- SiI2OCH(CH3)2 on the silicon-terminated (021) surface of C49-phase TiSi2 (lattice parameters a < c < b): rev-vdW-DF2 shortest silicon-silicon bond from adsorbate to surface 2.34 Å, intra-adsorbate C–C bond length 1.52 Å, internal C-O bond length of the adsorbate 1.47 Å, internal O-Si bond length of the adsorbate 1.64 Å, longest intra-adsorbate Si-I bond length 2.51 Å
- SiHCl3 on an initially clean (010) face of NiSi, orthorhombic Pnma cell, shortest axis b, coverage 0.89 per nm², intact: r2SCAN+rVV10 (remark: the thin slab distorts; the surface is metastable, as it has a lower form; at best metastable, as a reacted form is lower in r2SCAN+rVV10) shortest bond from adsorbate Si to surface Si 2.38 Å, shortest bond length between an Cl atom of the adsorbate and an Ni atom of the surface 2.28 Å, maximum change in Si–Cl bond length upon adsorption 0.306 Å, maximum change in Si–H bond length upon adsorption 0.193 Å
- atomic Si adsorbed on Si-terminated tetragonal MoSi2(112) precovered with 4.8 Si per nm², 1.24 nm² cell: rev-vdW-DF2 (remark: an adsorbed state may be short-lived) shortest silicon-silicon bond from adsorbate to surface 2.40 Å, closest Si(ads)–Mo(surf) contact 2.90 Å